According to DFT-PBEsol, TiSiC2 [P3m1] ((0001)-plane biaxial strain: +2%) has a cell parameter a of 3.245 Å, a unit-cell parameter c of 15.65 Å, a volumetric mass density of 3.489 g/cm^3, a mean nearest-neighbour (NN) spacing of 1.943 Å, a smallest first-neighbour distance of carbon of 1.855 Å and a maximum first-shell bond length around carbon of 2.067 Å.